compound  method  remark  area-normalized resistance [fΩ m²]  mean probability of electron backscattering at the interface [%]  ballistic Landauer conductance per unit area [×10¹⁵ S/m²]
(301)[010] symmetric tilt grain boundary in C11b WSi2  PBEsol + Landauer transport  the same calculation in r2SCAN missed its lab check on pure metals' clean boundaries; sensitive to the cell, as the crystal has few channels  11.8  62.4  0.05302